{"compound": "tetragonal Sn2ZrHfO6", "space_group": "P4/mmm", "method": "MACE-MPA-0 (machine-learned potential)", "volume [Å³ per atom]": 14.5}
{"compound": "hexagonal Cd2SeTe", "space_group": "P-6m2", "system": "under an applied pressure of 4.5 GPa", "method": "PBEsol", "volume [Å³ per atom]": 23.4}
{"compound": "tetragonal VWN2", "space_group": "P4/mmm", "method": "PBE", "net magnetic moment [μB per atom]": 0.20}
{"compound": "Mg2SnTiO6", "space_group": "P4/mmm", "system": "at 3 GPa", "method": "LAK", "calculated smallest direct gap [eV]": 2.205}
{"compound": "rhombohedral SnSiC2", "space_group": "R3m", "method": "GLLB-SC", "mean electron effective mass [electron masses]": 0.33}
{"compound": "cubic MnFePd6", "space_group": "Fm-3m", "method": "PBE", "density of states within about 0.2 eV of the Fermi level [states/eV per atom]": 0.765, "largest spin moment on one atom [μB]": 3.752}
{"compound": "SnSi5Ge6", "space_group": "P3m1", "system": "+1.5% biaxial strain in the (0001) plane", "method": "PBEsol", "volume [Å³ per atom]": 22.9}
{"compound": "monoclinic NaLiTaNbO6", "space_group": "C2", "system": "-2% biaxial strain parallel to (100)", "method": "PBE", "energy relative to the unstrained cell [meV/atom]": 5.342, "mean in-plane stress, positive in tension [GPa]": -2.969}